InTlBr2Cl (space group P1, No. 1) / DFT (PBEsol) / VRH shear modulus G: 4.33 GPa / E_VRH: 12.00 GPa / highest Gamma-point phonon wavenumber of the calculated cell: 213.6 1/cm / mixing energy relative to TlInCl3 and TlInBr3 in the R3 structure: 1.419 meV/atom / VRH Poisson's ratio: 0.385 / longitudinal sound velocity v_l (polycrystalline): 2.140 km s⁻¹
intermetallic TiTaIr2 (space group Pm, No. 6) / SevenNet-l3i5 (machine-learned potential) (remark: doubtful) / E_form: -0.73 eV atom⁻¹